First-principles data

TiWHf2O8 (Cmm2, No. 35) (-3.6% uniaxial strain along [001]) was studied in DFT-PBEsol, where its mean atomic volume equals 11 Å^3/atom.
Nb3CaBa2O9 (Cmmm, No. 65) was studied in MACE-MPA-0 (machine-learned potential) (remark: without LO-TO splitting), where its top zone-centre optical mode equals 573 1/cm.
ZnRu2Sr6O12 (C2/m, No. 12) was studied in DFT-PBEsol, where its mean atomic volume equals 14 Å^3/atom.
Within DFT-PBEsol, TiZr2HfO8 (Pm, No. 6) (-0.75% biaxial strain in the (100) plane) is found to have a mean atomic volume of 11 Å^3/atom.
Within DFT-PBE, GaIn2AlO6 (R3, No. 146) (remark: without LO-TO splitting) is found to have a top zone-centre optical mode of 631 1/cm.
Within DFT-PBEsol, AlInPSb (Pmm2) is found to have a mean atomic volume of 27 Å^3/atom.
CoRuSi4 (R-3m, No. 166) (at 20 GPa) was studied in DFT-PBEsol (remark: doubtful: the average over energy may be far from the value at the Fermi level itself, and can even change the other way), where its density of states N(E) averaged over approximately E_F ± 0.2 eV equals 0.314 states/eV per atom.
Sn3Ge5 (Pm) was studied in DFT-PBEsol, where its lattice parameter a equals 7.341 Å, its unit cell dimension b equals 4.248 Å, its unit-cell parameter c equals 13.90 Å, its ρ equals 5.511 g/cc, its average nearest-neighbour interatomic distance equals 2.565 Å and its angle β between the conventional lattice vectors a and c equals 90.04 °.
Within HSE06+D3(BJ), GeSb2S4 (I-4m2, No. 119) (at 4 GPa) is found to have a calculated band gap of 0.0 eV.
Ni2OSI2 (Pmm2, No. 25) (on the lattice of Ni2OSBr2) was studied in rev-vdW-DF2, where its average nearest-neighbour interatomic distance equals 2.243 Å and its average distance from the I site to its 2 nearest neighbors equals 2.516 Å.
cubic PbTiO3 (Pm-3m) was studied in B3LYP, where its calculated minimum direct band gap equals 3.124 eV.
Al2PAs (P3m1) (+2.4% shear strain between [0001] and [1-100]) was studied in DFT-PBEsol, where its reciprocal of the direction-averaged inverse hole effective mass equals 0.347 m0, its energy difference ΔE with respect to the unstrained lattice equals 1.294 meV/atom and its tangential stress equals 0.798 GPa.